{"formula": "hexagonal AlCu", "sg": "P6/mmm", "case": "uniaxially strained by +2.4% along [11̄00]", "xc": "WC", "average DOS within approximately ±0.2 eV of the Fermi level [states/eV per atom]": 0.304}
{"formula": "rhombohedral Sc₂CaSnO₆", "sg": "R3", "xc": "LAK", "remark": "doubtful: it includes the strain energy of another functional's geometry", "ΔHf [eV/atom]": -3.2}
{"formula": "L12 TiAl3", "sg": "Pm-3m", "xc": "vdW-DF3-opt1", "volume per atom [A^3/atom]": 16}
{"formula": "rhombohedral NiAgCu₃", "sg": "R3m", "xc": "vdW-DF-C09", "average DOS within approximately ±0.2 eV of the Fermi level [states/eV per atom]": 0.509, "highest spin moment of any atom [μ_B]": 0.069}
{"formula": "trigonal Ba₂AlIn₃O₈", "sg": "P3", "xc": "PBEsol", "relative permittivity εr (electronic contribution, averaged over directions)": 3.839, "static refractive index n(0) averaged over directions": 1.959, "refractive index difference ne − no": -0.107}
{"formula": "orthorhombic ScHf₃N₄", "sg": "Cmmm", "xc": "r2SCAN", "volume per atom [A^3/atom]": 12}
{"formula": "Sn2GeSTe2", "sg": "Cm", "xc": "PBEsol", "calculated band-gap energy [eV]": 0.1}
{"formula": "monoclinic GaAlInB₂N₅", "sg": "Cm", "xc": "r2SCAN", "cell length a [Å]": 15.49, "cell length b [Å]": 2.947, "unit-cell parameter c [Å]": 4.298, "crystal density [g cm⁻³]": 5.339, "mean nearest-neighbour (NN) spacing [Å]": 1.712, "conventional unit-cell parameter β [deg]": 106.0}
{"formula": "orthorhombic In₂Te", "sg": "Cmcm", "case": "-1% equibiaxial strain in (100)", "xc": "PBEsol", "average DOS within approximately ±0.2 eV of the Fermi level [states/eV per atom]": 0.387, "strain energy [meV per atom]": 1.106, "average in-plane stress (tensile positive) [GPa]": -0.526}
{"formula": "AlAsSiS", "sg": "P3m1", "xc": "RPA@r2SCAN", "ΔHf [eV/atom]": -0.6}
{"formula": "PdSe2Br6", "sg": "P-1", "case": "at 3 GPa", "xc": "TASK", "calculated band-gap energy [eV]": 1.2}
{"formula": "rhombohedral Ag₃TaSSe₃", "sg": "R3m", "case": "-2.25% biaxial strain parallel to (0001), zero out-of-plane strain", "xc": "r2SCAN", "remark": "without LO-TO splitting", "highest Γ-point phonon frequency [cm-1]": 383}